DFT results

According to r2SCAN, η-carbide-type Zr$_{3}$Zn$_{3}$O has a net magnetization of 0.05 μB/atom.
According to r2SCAN, the V-Mo-Au compound V$_{12}$MoAu$_{3}$ [Pmmm] has an average V Bader charge of 0.62 e, an average Mo Bader charge of -1.38 e and an average Au Bader charge of -2.04 e.
At the r2SCAN+rVV10 level, the potassium cerium tin selenide K$_{3}$CeSn$_{2}$Se$_{6}$ [C2/m] shows a g(E$_{F}$) of 0.56 per eV per atom.
According to r2SCAN, the lanthanum palladium zinc germanide La$_{2}$Pd$_{4}$Zn$_{3}$Ge [P$\bar{4}$m2] has a formation energy of -0.72 eV atom⁻¹.
According to r2SCAN+rVV10, the strontium bismuth indium telluride Sr$_{2}$BiInTe$_{5}$ [Cmc2$_{1}$] has a magnitude of e²qQ/h at the In site of 130 MHz and a highest In NQR frequency of 20.3 MHz.
According to r2SCAN+U, SrLaFeVO$_{6}$ [P1] has an average Bader volume per Sr atom of 15.2 Å3, an average Bader volume per La atom of 17.5 Å3, an average Bader volume per Fe atom of 7.2 Å3, an average Bader volume per V atom of 6.7 Å3 and an average Bader volume per O atom of 12.0 Å3.
At the r2SCAN level, the calcium nickel phosphide Ca$_{3}$Ni$_{4}$P$_{4}$ [Immm] shows a V/N of 15.8 Å³/atom.
According to r2SCAN+rVV10, the aluminum tin selenide Al$_{4}$SnSe$_{7}$ [Pc] has an electron effective mass m$_{n}$* (density of states) of 1.5 m₀, an effective density of states for electrons at T = 300 K of 4.6e+19 per cm³, an energy separation between the two lowest conduction bands of 0.13 eV, a valence-band hole effective mass of 2.4 m₀, an effective hole mass for density of states calculations of 4.8 m₀ and an effective DOS N$_{v}$ (T = 300 K) of 2.6e+20 per cm³.